Calculated properties

δ-AuSn (space group P63/mmc), (10-10) surface, sites: 1
functional: RPA, on RPBE's structures
RPA adsorption energy of S: -0.27 eV

Os2Ga5Si (space group Pnnm), (100) surface, sites: 1
functional: RPA, on RPBE's structures
RPA adsorption energy of S: -1.72 eV